Calculated properties

According to r²SCAN, PdGe2 [Fm-3m] has a density of 7.69 g/cm³, an energy above competing phases of 150 meV/atom, a cohesive energy of 4.08 eV/atom and a states at Fermi level of 0.34 per eV per atom.